{"formula": "AlGaZnTa", "sg": "#119", "xc": "HISS", "mean density of states in a window of roughly ±0.2 eV centred on EF [states/eV per atom]": 0.230, "average Fermi velocity [10⁵ m/s]": 7.935, "Voigt–Reuss–Hill shear modulus [GPa]": 97.67, "VRH-averaged elastic modulus E [GPa]": 238.1, "elastic stiffness constant C11 [GPa]": 237.5, "elastic stiffness constant C12 [GPa]": 137.6}
{"formula": "InPdCa2", "sg": "#123", "xc": "DFT (r2SCAN)", "mean density of states in a window of roughly ±0.2 eV centred on EF [states/eV per atom]": 0.447, "average Fermi velocity [10⁵ m/s]": 7.098}
{"formula": "B1 InP", "xc": "hybrid DFT (HSE06)", "mean density of states in a window of roughly ±0.2 eV centred on EF [states/eV per atom]": 0.417, "average Fermi velocity [10⁵ m/s]": 8.241}
{"formula": "Bi3Sn2Zn2As", "sg": "#5", "xc": "DFT (r2SCAN)", "mean density of states in a window of roughly ±0.2 eV centred on EF [states/eV per atom]": 0.035}
{"formula": "Al5Co2", "sg": "#12", "xc": "r2SCAN+rVV10", "mean density of states in a window of roughly ±0.2 eV centred on EF [states/eV per atom]": 0.341}
{"formula": "Ni3Au4", "sg": "#139", "xc": "DFT (r2SCAN)", "mean density of states in a window of roughly ±0.2 eV centred on EF [states/eV per atom]": 0.740, "spin polarisation in the vicinity of the Fermi level [%]": -21.68, "max. atomic spin moment ms [Bohr magnetons]": 0.749}
{"formula": "MgTi2C", "sg": "P63/mmc", "xc": "AM05+SOC", "mean density of states in a window of roughly ±0.2 eV centred on EF [states/eV per atom]": 0.780}
{"formula": "Lu3TeS2", "sg": "#164", "xc": "DFT (r2SCAN)", "mean density of states in a window of roughly ±0.2 eV centred on EF [states/eV per atom]": 0.481, "directionally averaged bare plasma frequency [eV]": 4.199, "ħω_p,ab [eV]": 4.498, "Drude plasma frequency for light polarized along c [eV]": 3.525, "orientation-averaged ρλ product [10⁻¹⁶ Ω m²]": 16.44, "bulk resistivity × MFP, basal plane [10⁻¹⁶ Ω m²]": 15.02}
{"formula": "Sc2ZnO", "sg": "#160", "xc": "HSE03", "mean density of states in a window of roughly ±0.2 eV centred on EF [states/eV per atom]": 0.578, "average Fermi velocity [10⁵ m/s]": 3.116}
{"formula": "SnTe2", "sg": "#166", "xc": "SCAN+rVV10", "remark": "doubtful: it relaxed to a cell whose proportions differ from the given one's by over 8%", "mean density of states in a window of roughly ±0.2 eV centred on EF [states/eV per atom]": 0.478}
{"formula": "CuCa2SrBa", "sg": "#123", "xc": "DFT (LDA)", "mean density of states in a window of roughly ±0.2 eV centred on EF [states/eV per atom]": 1.028}
{"formula": "LaAuIn2Si", "sg": "Imm2", "xc": "WC", "mean density of states in a window of roughly ±0.2 eV centred on EF [states/eV per atom]": 0.303}